According to r²SCAN+rVV10, Pm-3m LaSn3(110) on F-43m GaP(110) (remark: this method failed a lab check: work of separation) has an interface separation energy of 1.07 J/m2. At the r²SCAN+rVV10 level, Au (111)/BaO-terminated BaTiO₃ (001) (cubic perovskite structure) (remark: this method failed a lab check: a work of adhesion's change between two substrates) shows a work of interfacial separation per unit area of 0.72 J/m2, a work of adhesion (capped at twice the metal surface energy) of 0.72 J/m2 and a θc of 114 degrees.